Simulation summary

hybrid DFT (HSE06) run on C (Fd-3m), Si on C's site next to a vacancy of C, charge -1, spin 1/2, about C2h symmetry, nucleus: C with 4 C at 1.54 to 1.56 Å, 1.54 Å from the atom with the most spin, mean of 4 alike finished: ¹³C Fermi contact term a = -6.11 MHz, ¹³C anisotropic hyperfine parameter b (A∥ = a + 2b) = 0.56 MHz, spin-up minus spin-down electron count in the atom's Voronoi cell = -0.001 electrons, PAW-sphere s spin population of the atom = -0.001 electrons, local p-channel spin population (PAW-sphere projection) = -0.002 electrons
hybrid DFT (HSE06) run on 4H-SiC, magnesium atom occupying a silicon lattice site complexed with a gallium atom occupying a silicon lattice site, 4H polytype, charge 0, spin 3/2, on the hexagonal site of Si and the quasi-cubic site of Si, about Cs symmetry, nucleus: C with 2 Si at 1.82 Å, 1 Ga at 1.99 Å and 1 Mg at 2.08 Å, with the most spin finished: ¹³C Fermi contact term a = 14.2 MHz, ¹³C anisotropic hyperfine parameter b (A∥ = a + 2b) = 16.3 MHz, spin-up minus spin-down electron count in the atom's Voronoi cell = 0.551 electrons, PAW-sphere s spin population of the atom = 0.016 electrons, local p-channel spin population (PAW-sphere projection) = 0.301 electrons